1. gallium nitride, pair made of Fe at the Ga position and Zn at the Ga position, charge -1, spin 5/2, about Cs symmetry, nucleus: Ga with 4 N at 1.91 to 1.96 Å, 3.16 Å from the atom with the most spin, mean of 2 alike: r2SCAN on HSE06 geometries quadrupole coupling eQVzz/h of ⁶⁹Ga -9.38 MHz, net spin on the atom (in its Voronoi cell) 0.015 electrons